First-principles data

compound; case; theory; remark; energy change on co-adsorbing the two unreacted molecules (negative means bound) [eV]; E_rxn (non-interacting products minus non-interacting reactants) [eV]; reaction energy before product desorption (relative to isolated reactants) [eV]; energy required to desorb both gaseous products [eV]
α-cristobalite SiO₂(101) slab terminated by 4.9 single Si–OH groups per nm² of surface; etch step (*O)3Si(NH2) + HF(g) + H2O(g) → (*O)3SiF + H2O(g) + NH3(g) (HF replacing NH2, with H2O as the proton's relay), 1.63 nm² cell; HSE06-D3(BJ)//r²SCAN+rVV10 with a CCSD(T) cluster correction; not checked against measurements; -1.18; -0.61; -1.78; 1.17
Si(110) surface with each topmost Si atom bonded to one H atom; etch step (*Si)(*SiH)2SiH + HF(g) + NH3(g) → (*Si)(*SiH)2SiF + H2(g) + NH3(g) (HF replacing H, with NH3 as the proton's relay), 1.25 nm² cell; r²SCAN+rVV10; not checked against measurements; -0.89; -1.01; -1.25; 0.24